Computed values

CdSiCl6 (space group R-3) by r²SCAN => mean electron mass 0.50 m_e
Br6CsPb2Rb (space group P4/mmm, no. 123) by TASK => mean electron mass 0.26 m_e